amorphous form of InGaZnO₄, O atom (bonded to 1 In and 2 Ga; 3.02 Å from the defect) at an O vacancy (charge +2; the missing O was bonded to 2 In and 1 Ga; nearest metals In at 2.3 Å, In at 2.5 Å, Ga at 3.0 Å, In at 3.2 Å and Ga at 3.4 Å) by r²SCAN (remark: such values missed their lab check; a learned potential made the glass) → ¹⁷O quadrupole coupling constant (C_Q) 5.58 MHz, EFG asymmetry parameter η 0.07
amorphous In-Ga-O with In:Ga = 3:1, O atom (bonded to 4 In at 2.18 to 2.33 Å), sample 1, generated by quenching, no defect introduced by LAK on r2SCAN geometries (remark: such values missed their lab check; a learned potential made the glass) → ¹⁷O quadrupole coupling constant (C_Q) 1.44 MHz
amorphous In-Ga-Zn oxide (In:Ga:Zn = 4:1:1), O atom (bonded to 4 In; 3.20 Å from the defect) at an O vacancy holding two H (charge +2; as one H on metal and a hydroxyl; the missing O was bonded to 3 In and 1 Zn; nearest metals Zn at 1.9 Å, In at 2.1 Å, In at 2.2 Å, In at 2.4 Å and In at 3.6 Å) by r²SCAN (remark: such values missed their lab check; a learned potential made the glass) → ¹⁷O quadrupole coupling constant (C_Q) -1.08 MHz, EFG asymmetry parameter η 0.84
amorphous Ga-Zn-O with Ga:Zn = 1:1, O atom (bonded to 2 Ga and 1 Zn; 3.60 Å from the defect) at interstitial H (charge +1; as a hydroxyl; nearest metals Ga at 2.4 Å, Ga at 2.4 Å, Ga at 2.9 Å, Ga at 3.1 Å and Ga at 3.7 Å) by HSE06 on r2SCAN geometries (remark: such values missed their lab check; a learned potential made the glass) → ¹⁷O quadrupole coupling constant (C_Q) 6.74 MHz
a-InGaZnO (In:Ga:Zn = 4:2:3), O atom (bonded to 2 In and 1 Zn at 2.02 to 2.14 Å), sample 2, generated by quenching, no defect introduced by r2SCAN with semicore states (remark: such values missed their lab check; a learned potential made the glass) → ¹⁷O quadrupole coupling constant (C_Q) 3.08 MHz
amorphous In-Ga-Zn oxide (In:Ga:Zn = 2:1:1), O atom (bonded to 3 In and 1 Zn; 3.84 Å from the defect) at interstitial H (charge -1; as a hydroxyl; nearest metals Zn at 2.5 Å, Zn at 2.6 Å, In at 2.6 Å, In at 2.8 Å and Ga at 2.8 Å) by LAK on r2SCAN geometries (remark: such values missed their lab check; a learned potential made the glass; metals trap two of the electrons, and in HSE06 such forms are almost never as stable as charge +1; includes a lasting rearrangement of the glass) → ¹⁷O quadrupole coupling constant (C_Q) -1.36 MHz
a-InGaZnO (In:Ga:Zn = 1:2:1), O atom (bonded to 1 Ga and 2 Zn; 2.51 Å from the defect) at an O vacancy holding one H (charge +1; as H on metal; the missing O was bonded to 1 In, 2 Ga and 1 Zn; nearest metals Ga at 1.8 Å, Ga at 2.1 Å, In at 2.2 Å, Zn at 2.4 Å and Zn at 3.6 Å) by LAK on r2SCAN geometries (remark: such values missed their lab check; a learned potential made the glass) → ¹⁷O quadrupole coupling constant (C_Q) 3.96 MHz
amorphous In-Ga-Zn oxide (In:Ga:Zn = 3:1:1), O atom (bonded to 1 In, 1 Ga and 1 Zn at 1.92 to 2.16 Å), defect-free, quenched sample 2 by r2SCAN with semicore states (remark: such values missed their lab check; a learned potential made the glass) → ¹⁷O quadrupole coupling constant (C_Q) 3.95 MHz
a-InGaZnO (In:Ga:Zn = 3:1:2), O atom (of a hydroxyl; neighbours In at 2.11 Å (which has 5 O), In at 2.14 Å (6 O); H at 0.988 Å; 0.99 Å from the defect) at interstitial H (charge +1; as a hydroxyl; nearest metals In at 2.4 Å, In at 2.6 Å, In at 2.8 Å, In at 2.9 Å and In at 3.4 Å) by HSE06 on r2SCAN geometries (remark: such values missed their lab check; a learned potential made the glass; the sign means little, as η is near 1) → ¹⁷O quadrupole coupling constant (C_Q) -4.35 MHz, EFG asymmetry parameter η 0.91